Calculated properties

compound; symmetry; system; theory; remark; result
methyl-terminated amorphous SiO₂ with residual OH (2.8 Si-CH₃ and 1.4 OH per nm²), a model of SiOCH; -; reaction O-H* + AlCl3 → O-AlCl2* + HCl, surface cell area 1.45 nm²; rev-vdW-DF2//r2SCAN+rVV10; "r2SCAN+rVV10 missed its lab check on barriers; a lower path may exist; one patch of a glass that a learned potential made; the slab may have a lower form"; "activation barrier relative to the adsorbed state 0.67 eV; apparent barrier (transition state vs. separated reactants) -0.57 eV"
cubic InAs; F-43m; screw-oriented perfect dislocation, Burgers vector 1/2⟨110⟩, line along ⟨110⟩, core structure: shuffle set, in the middle of a six-membered ring, dipole array with cores 21 Å apart; HSE06 on r2SCAN geometries; "this method missed its lab check; the cell has little or no gap, so it may not be converged"; "highest occupied level relative to the bulk VBM (bulk band gap 0.36 eV) 0.11 eV; energy of the lowest empty state with respect to the top of the bulk valence band, at a bulk energy gap of 0.36 eV 0.27 eV"
the reaction tmeda* → CH3N(CH3)CH2CHN(CH3)CH3* + H* on Co(0001); -; tmeda: tetramethylethylenediamine; RPBE//rev-vdW-DF2; -; ETS − E(gas-phase reactant) 1.17 eV
InGaZnO₄ in the amorphous phase; -; "O atom (bonded to 3 In and 1 Ga; 3.70 Å from the defect) at interstitial H (charge -1; as a hydroxyl; nearest metals Ga at 2.4 Å, Ga at 2.5 Å, Ga at 2.7 Å, In at 2.8 Å and Ga at 2.9 Å)"; DFT (r2SCAN); "such values missed their lab check; a learned potential made the glass; it may ionize in a larger cell; metals trap two of the electrons, and in HSE06 such forms are almost never as stable as charge +1"; "¹⁷O C_Q -2.48 MHz; quadrupolar asymmetry 0.37"
clean Mo(110); -; reaction Mo(NtBu)2(NMe2)2 → Mo(NtBu)2(NMe2)* + NMe2* (Mo(NtBu)2(NMe2)2 = bis(tert-butylimido)bis(dimethylamido)molybdenum), surface cell area 1.54 nm²; r2SCAN+rVV10; -; Bader charge on the reacting N atom in the transition state -1.18 e
gas-phase reaction NHBr2 → NBr2 + H; -; -; ωB97M-V//PBE0-D3(BJ); not checked against measurements; "bond strength as the dissociation enthalpy at T = 298 K 350.0 kJ/mol; Gibbs free energy change of the reaction at 298 K and 1 bar 317 kJ/mol; Gibbs free energy change of the reaction at 500 K and 1 bar 293 kJ/mol; Gibbs free energy change of the reaction at 700 K and 1 bar 269 kJ/mol"
hydroxylated monoclinic ZrO₂(001) with 7.5 bridging OH/nm²; -; reaction O-H* + MoO2Cl2 → O-MoO2Cl* + HCl (first ligand exchange), 1.07 nm² supercell; transition-state theory on HSE06-D3(BJ)//r2SCAN+rVV10; r2SCAN+rVV10 missed its lab check on barriers; "log10 k (s⁻¹) for barrier crossing from the adsorbed state, 100 °C -9.0; log10 k (s⁻¹) for barrier crossing from the adsorbed state, 200 °C -4.1; log10 k (s⁻¹) for barrier crossing from the adsorbed state, 300 °C -1.0; log10 k (s⁻¹) for barrier crossing from the adsorbed state, 400 °C 1.3"
an isolated pair of neutral Al and Zn atoms; -; lowest electronic state found, relative to the separate atoms; scalar-relativistic Hartree-Fock; not checked against measurements; "potential energy of interaction with the atoms 0.2 Å apart 7449.6 eV; potential energy of interaction with the atoms 0.25 Å apart 4718.8 eV; potential energy of interaction with the atoms 0.3 Å apart 3083.5 eV; potential energy of interaction with the atoms 0.35 Å apart 2093.4 eV; potential energy of interaction with the atoms 0.4 Å apart 1460.4 eV; potential energy of interaction with the atoms 0.45 Å apart 1046.3 eV"
Au_4 on clean Ge(100)-p(2×2) with buckled dimers; -; most stable structure located, not reacted with the substrate; r2SCAN+rVV10; "this method missed its lab check; may include a change of the surface itself; rests on an intact structure that is metastable against reacting with the surface; the flat form isn't level"; binding energy per atom relative to isolated adatoms (positive = bound) 0.21 eV
gas-phase dissociative ionization e⁻ + SiH2(PMe3) → SiH(PMe3)⁺ + H + 2 e⁻; -; -; ωB97M-V//ωB97X-D3(BJ); not checked against measurements; thermochemical threshold Eth(0 K) 9.37 eV
IrCl₃ + SiH₄ → IrH(SiH₃)Cl₃ (gas phase, oxidative addition); -; -; PW6B95-D3(BJ)//ωB97X-D3(BJ); "the same calculation in ωB97M-V missed its lab check on transition metals' reaction enthalpies; a ground state's spin is unsure; a species has a lower, rearranged form; strong spin-orbit coupling is left out"; enthalpy change of the reaction at 298 K -106.1 kJ/mol
CH₃N(CH₂)CH₃* + O* → CH₃N(CH)CH₃* + OH* on Ru(0001); -; -; r2SCAN+rVV10//rev-vdW-DF2; the same calculation in rev-vdW-DF2 missed its lab check; barrier height from the separately adsorbed reactants 1.57 eV
cyclo[C(O)CH₂CHCHCHCHCH₂CH]* + O* → cyclo[C(O)CH₂CHCHCHCHCHCH]* + OH* on Cu(111); -; -; RPBE//rev-vdW-DF2; not checked against measurements; reaction energy for separately adsorbed reactants and products -0.41 eV
RhCl(CO)₂* + O* → RhCl(CO)* + CO₂* on Rh(211); -; -; rev-vdW-DF2; "the saddle is only one stage's, and another may be higher; DFT didn't follow the whole path"; "Rh–C distance in the transition state, breaking bond 1.98 Å; C···O distance in the TS geometry (bond making) 1.74 Å; magnitude of the imaginary frequency at the transition state in the rigid-slab approximation 464 cm-1; Bader charge on the adsorbate in the transition state (net) -1.05 e; ZPE difference between transition state and initial state -0.01 eV"
cubic TiN; Fm-3m; vacancy-assisted Mn migration, substitutional on the N site, paired with V_N; DFT (r2SCAN); -; "q_Bader(Mn) at the transition state -0.85 e; μ(Mn) at the transition state 0.0 Bohr magnetons; defect relaxation volume in the saddle-point configuration 14.6 Å³; minimum Mn-N distance at the transition state 1.86 Å; minimum Mn-Ti distance at the transition state 2.17 Å"
model structure 3 for the SiO₂-on-Si(001) system; -; "O atom (bonded to 2 Si at 1.61 to 1.64 Å with an angle of 166°; 1.6 Å from the defect's centre; 0.3 Å into the amorphous SiO2 from the interface) at a Si dangling bond (backed by two Si and one O) (charge 0; spin moment 1 μB; 0.8 Å into the Si from the interface) in a stack"; PBEsol ΔSCF on HSE06 geometries; "atoms' shifts narrowly missed their lab check; one small model of the interface; the mean of any spin-split line"; EB(O 1s, with defect) − EB(O 1s, same atom without defect) -0.03 eV
Zr-substituted rutile TiO₂ (1 Zr_Ti per 8-f.u. cell); -; (110) film at -2% biaxial strain, space group Imm2, the ideal rutile cell's axes a ≤ b; DFT (PBEsol); "not checked against measurements; for one orientation of the dopants"; "lattice constant a 4.618 Å; b-axis length 4.618 Å; lattice parameter c 2.921 Å; cell volume divided by the number of formula units 31.14 Å³; max(abs(α − 90°), abs(β − 90°), abs(γ − 90°)) 1.1 °"
gaseous ZrCp(NMe2)⁺; -; doublet, rearranged, cation of: (cyclopentadienyl)(dimethylamido)zirconium; ωB97X-D3(BJ); -; "shortest Zr–C distance 2.416 Å; Zr–N separation 1.963 Å"
F replacing O in the TiN(001) / a-HfO₂ / TiN(001) stack; -; interface #1, 8.5 Å from the electrode's outermost atomic layer, in amorphous HfO₂, CN = 3 (Hf), 8.6×10¹³/cm²; DFT (r2SCAN); one site in one model; "defect charge state q at the Fermi level of the electrode 1 e; number of electrons donated to the metal gate by the defect, Bader partitioning 0.41; Bader charge on F -0.82 e; shortest bond length of the F atom, to Hf 2.18 Å"
tetragonal Pt₂CuAl; P4/mmm; after r2SCAN structural relaxation; r2SCAN + Boltzmann transport with a constant mean free path; not checked against measurements; "orbital contribution to the transverse MR ratio (3-axis avg., B·λ = 100 T·nm) 1.7 %; orbital contribution to the transverse MR ratio (3-axis avg., B·λ = 1000 T·nm) 58 %; three-axis-averaged longitudinal orbital magnetoresistance at Bλ = 100 T·nm 0.81 %; three-axis-averaged longitudinal orbital magnetoresistance at Bλ = 1000 T·nm 21 %"
reaction Ru(EtCp)* + H* → Ru* + EtCpH* on Ru/Si-terminated CsCl-type RuSi(110); -; EtCpH: 1-ethylcyclopentadiene; rev-vdW-DF2; "the saddle has no imaginary mode on a rigid slab; close to its periodic image, so may depend on the cell's size; the saddle is only one stage's, and another may be higher; the barrier may be too low, as DFT didn't follow the whole path; DFT didn't follow the whole path"; "Ru–C distance in the transition state, breaking bond 3.38 Å; C···H distance in the TS geometry (bond making) 1.10 Å; Bader charge on the adsorbate in the transition state (net) -1.45 e; ZPE difference between transition state and initial state 0.06 eV"
gas-phase reaction InMe2(OMe) → InMe2 + OMe; -; -; a collision-limit estimate on r2SCAN-D4//PBE0-D3(BJ); not checked against measurements; "log10 of an upper bound on the high-pressure rate constant in s⁻¹ at 200 °C -15.2; log10 of an upper bound on the high-pressure rate constant in s⁻¹ at 300 °C -9.3; log10 of an upper bound on the high-pressure rate constant in s⁻¹ at 400 °C -5.1"
amorphous In-Ga-Zn oxide (In:Ga:Zn = 5:1:6); -; "O atom (bonded to 1 In and 3 Zn; 3.16 Å from the defect) at interstitial H (charge -1; as H on metal; nearest metals Zn at 1.6 Å, In at 2.0 Å, Zn at 3.0 Å, Ga at 3.1 Å and Zn at 3.2 Å)"; DFT (r2SCAN); "such values missed their lab check; a learned potential made the glass; usually not the lowest form at this charge"; "¹⁷O C_Q 2.31 MHz; quadrupolar asymmetry 0.20"
monoclinic HfO2; P21/c; interstitial W, charge -1, spin 1/2, about C1 symmetry, nucleus: Hf with 7 O at 2.07 to 2.24 Å, 2.88 Å from the atom with the most spin; r2SCAN on HSE06 geometries; -; N↑ − N↓ in the atom's Voronoi cell 0.022 electrons